1. amorphous InGaZnO4 (cooled at 3 K/ps), O atom (neighbours Ga at 1.84 Å (which has 4 O), Ga at 1.86 Å (4 O), Zn at 2.07 Å (5 O); H at 2.27 Å; 2.27 Å from the defect) at interstitial H (charge -1; as H on metal; nearest metals In at 1.8 Å, Ga at 1.9 Å, Ga at 2.5 Å, Ga at 2.8 Å and In at 3.8 Å): DFT (r2SCAN) (remark: not checked against measurements; a learned potential made the glass; usually not the lowest form at this charge; includes a lasting rearrangement of the glass; without the cell's charged background, about 0.2 eV higher per unit of positive charge; with the core hole its sign may differ) initial-state O 1s core-level shift (CLS) from the mean O binding energy in the defect-free film -0.11 eV, defect-induced initial-state shift in the O 1s binding energy of the same atom -0.72 eV